Calculated properties

| formula | space group | functional | remark | energy of mixing ΔE_mix (reference states: Hf2PtS2Se4 and Hf2PtS2Te4, both in space group Cm) [meV/atom] |
|---|---|---|---|---|
| monoclinic Hf2PtS2Te3Se | #8 | r2SCAN+D3(BJ) | doubtful: the cell and its end members may not have kept one structure | 51.79 |